Calculated properties

We ran DFT-HSE06 on rock-salt UBi and found that its theoretical E_gap is 0.00 eV.
When IrSbTe (space group P2₁3) is calculated with DFT-r2SCAN, the theoretical E_gap is 0.91 eV.
We ran DFT-r2SCAN on SrBe₂PAs(100) (space group I4mm) (5.6 Å thick) (remark: doubtful: the gap is so narrow that the bands may be crossed or inverted) and found that its theoretical E_gap is 0.09 eV.
When Cu₄Ge₂Te₃Se₃ (space group P1) is calculated with DFT-r2SCAN (remark: doubtful: the gap is so narrow that the bands may be crossed or inverted), the theoretical E_gap is 0.06 eV.
We ran BEEF-vdW on Ni5Pt3Sn8 (space group C2/m) and found that its theoretical E_gap is 0.00 eV.
We ran DFT-r2SCAN on CsVSe₂(001) (space group C2/c) (10.6 Å thick) (remark: doubtful: the gap is so narrow that the bands may be crossed or inverted) and found that its theoretical E_gap is 0.04 eV.
We ran DFT-PBEsol on HfZrSn₂S₈ (space group I4̄m2) and found that its theoretical E_gap is 0.72 eV.
We ran HISS on CdSn₃Se₄(101̄0) (space group R3̄m) (3.6 Å thick) and found that its theoretical E_gap is 0.97 eV.
We ran DFT-HSE06 on YCuSi (space group P6̄m2) and found that its theoretical E_gap is 0.00 eV.
When Mg₂TaN₃(110) (space group C2/c) (14.9 Å thick) is calculated with HLE17, the theoretical E_gap is 2.16 eV.
When the (311) surface of W (space group Pm-3n) (5.9 Å film) is calculated with HSE03, the theoretical E_gap is 0.00 eV. Experimentally, bulk W (β, Pm-3n) has a band gap of 0 eV (a metal, no gap).
We ran HSE06+D3 on a sheet of Zr₃TiS₈ (space group R3̄m) (thickness of 3 layers) and found that its theoretical E_gap is 1.41 eV.